Computed values

LiH7S4O16 (No. 1) was studied in r2SCAN+rVV10, where its EFG tensor eigenvalue V_zz for Li equals -0.056 ×10²¹ V/m², its asymmetry parameter of the electric field gradient at Li equals 0.52, its absolute value of the nuclear quadrupole coupling constant of lithium equals 0.054 MHz and its Li NQR frequency ν_NQR (highest line) equals 0.028 MHz. Al3Cu2PdY3 (No. 189) was studied in r²SCAN, where its EFG tensor eigenvalue V_zz for Cu equals 3.85 ×10²¹ V/m², its asymmetry parameter of the electric field gradient at Cu equals 0.00, its absolute value of the nuclear quadrupole coupling constant of copper equals 20.5 MHz, its Cu NQR frequency ν_NQR (highest line) equals 10.2 MHz, its EFG tensor eigenvalue V_zz for Al equals -1.01 ×10²¹ V/m² and its asymmetry parameter of the electric field gradient at Al equals 0.08. Within r²SCAN, Na3Tm2BiS6 (C2/m) is found to have an EFG tensor eigenvalue V_zz for Bi of -3.99 ×10²¹ V/m², an asymmetry parameter of the electric field gradient at Bi of 0.25, an absolute value of the nuclear quadrupole coupling constant of bismuth of 40.7 MHz and a Bi NQR frequency ν_NQR (highest line) of 6.74 MHz. Within r²SCAN, PbGaF5 (C2/c) is found to have an EFG tensor eigenvalue V_zz for Pb of -9.46 ×10²¹ V/m², an asymmetry parameter of the electric field gradient at Pb of 0.88, an EFG tensor eigenvalue V_zz for Ga of -7.23 ×10²¹ V/m², an asymmetry parameter of the electric field gradient at Ga of 0.87, an absolute value of the nuclear quadrupole coupling constant of gallium of 29.9 MHz and a Ga NQR frequency ν_NQR (highest line) of 16.7 MHz. Zn4Cu2Sr3 (No. 12) was studied in r²SCAN, where its EFG tensor eigenvalue V_zz for Cu equals 3.30 ×10²¹ V/m², its asymmetry parameter of the electric field gradient at Cu equals 0.93, its absolute value of the nuclear quadrupole coupling constant of copper equals 17.6 MHz and its Cu NQR frequency ν_NQR (highest line) equals 9.98 MHz. Within r2SCAN+rVV10, KTlSiTe2S (C2/m) is found to have an EFG tensor eigenvalue V_zz for K of 1.16 ×10²¹ V/m², an asymmetry parameter of the electric field gradient at K of 0.61, an absolute value of the nuclear quadrupole coupling constant of potassium of 1.69 MHz, a K NQR frequency ν_NQR (highest line) of 0.897 MHz, an EFG tensor eigenvalue V_zz for Tl of 5.72 ×10²¹ V/m² and an asymmetry parameter of the electric field gradient at Tl of 0.98. Within r²SCAN, MgSrBa3 (No. 221) is found to have an EFG tensor eigenvalue V_zz for Sr of -2.73 ×10²¹ V/m², an asymmetry parameter of the electric field gradient at Sr of 0.00, an absolute value of the nuclear quadrupole coupling constant of strontium of 20.1 MHz, a Sr NQR frequency ν_NQR (highest line) of 3.36 MHz, an EFG tensor eigenvalue V_zz for Mg of -0.93 ×10²¹ V/m² and an asymmetry parameter of the electric field gradient at Mg of 0.16. Li2Sr3Mg2Bi4 (P-3m1) was studied in r2SCAN+rVV10, where its EFG tensor eigenvalue V_zz for Li equals 0.21 ×10²¹ V/m², its asymmetry parameter of the electric field gradient at Li equals 0.00, its absolute value of the nuclear quadrupole coupling constant of lithium equals 0.205 MHz, its Li NQR frequency ν_NQR (highest line) equals 0.102 MHz, its EFG tensor eigenvalue V_zz for Mg equals -0.053 ×10²¹ V/m² and its asymmetry parameter of the electric field gradient at Mg equals 0.00. Hf2SnP (P63/mmc) was studied in r²SCAN, where its EFG tensor eigenvalue V_zz for P equals 0.35 ×10²¹ V/m² and its asymmetry parameter of the electric field gradient at P equals 0.00. Zn5La2Si (No. 63) was studied in r²SCAN, where its EFG tensor eigenvalue V_zz for Si equals -1.61 ×10²¹ V/m² and its asymmetry parameter of the electric field gradient at Si equals 0.13. Within r²SCAN, Np3ThNa4S8 (No. 166) is found to have an EFG tensor eigenvalue V_zz for Th of 6.71 ×10²¹ V/m², an asymmetry parameter of the electric field gradient at Th of 0.00, an absolute value of the nuclear quadrupole coupling constant of thorium of 505 MHz and a Th NQR frequency ν_NQR (highest line) of 151 MHz. Within r2SCAN+U, ScMnF7 (No. 4) is found to have an EFG tensor eigenvalue V_zz for Mn of -4.44 ×10²¹ V/m², an asymmetry parameter of the electric field gradient at Mn of 0.01, an absolute value of the nuclear quadrupole coupling constant of manganese of 35.4 MHz, a Mn NQR frequency ν_NQR (highest line) of 10.6 MHz, an EFG tensor eigenvalue V_zz for Sc of 3.30 ×10²¹ V/m² and an asymmetry parameter of the electric field gradient at Sc of 0.16. SrCoIn4 (Pmma) was studied in r²SCAN, where its EFG tensor eigenvalue V_zz for Sr equals -3.22 ×10²¹ V/m², its asymmetry parameter of the electric field gradient at Sr equals 0.91, its absolute value of the nuclear quadrupole coupling constant of strontium equals 23.7 MHz, its Sr NQR frequency ν_NQR (highest line) equals 3.68 MHz, its EFG tensor eigenvalue V_zz for Co equals 1.20 ×10²¹ V/m² and its asymmetry parameter of the electric field gradient at Co equals 0.39. Within r2SCAN+U, CoSr2O2Cl2 (No. 139) is found to have an EFG tensor eigenvalue V_zz for Cl of 1.43 ×10²¹ V/m², an asymmetry parameter of the electric field gradient at Cl of 0.00, an absolute value of the nuclear quadrupole coupling constant of chlorine of 2.82 MHz and a Cl NQR frequency ν_NQR (highest line) of 1.41 MHz. Within r²SCAN, Ti4SbN2S (No. 187) is found to have an EFG tensor eigenvalue V_zz for Sb of -20.0 ×10²¹ V/m², an asymmetry parameter of the electric field gradient at Sb of 0.00, an absolute value of the nuclear quadrupole coupling constant of antimony of 262 MHz, a Sb NQR frequency ν_NQR (highest line) of 78.6 MHz, an EFG tensor eigenvalue V_zz for N of -0.25 ×10²¹ V/m² and an asymmetry parameter of the electric field gradient at N of 0.00. HgGeSb2 (No. 122) was studied in r2SCAN+rVV10, where its EFG tensor eigenvalue V_zz for Sb equals -21.6 ×10²¹ V/m², its asymmetry parameter of the electric field gradient at Sb equals 0.72, its absolute value of the nuclear quadrupole coupling constant of antimony equals 283 MHz and its Sb NQR frequency ν_NQR (highest line) equals 78.5 MHz.